wurtzite AlN in P63mc / revPBE+D3(BJ) / bulk modulus: 205 GPa; vs experiment: bulk modulus = 210 GPa (wurtzite, 300 K)
TiNbO4 in I41md, no. 109 / PET-OMat-S (machine-learned potential) / bulk modulus: 198 GPa
magnesium tin nitride (MgSnN2) in P3m1, no. 156 / PET-OMat-S (machine-learned potential) / bulk modulus: 111 GPa
GeSi4C in P3m1, no. 156 / GFN1-xTB (tight binding) / bulk modulus: 86 GPa
Al3PAsSb in P3m1, no. 156 / PET-OMAD-S+D3(BJ) (machine-learned potential) / bulk modulus: 69 GPa
Sc2GaN3 in I4/mmm, no. 139 / PET-OMat-S (machine-learned potential) / bulk modulus: 189 GPa
Cu3Au-type La3In / GGA-PBEsol / bulk modulus: 43 GPa
FeCo7 in Cmm2, no. 35 / MACE-MPA-0 (machine-learned potential) / bulk modulus: 181 GPa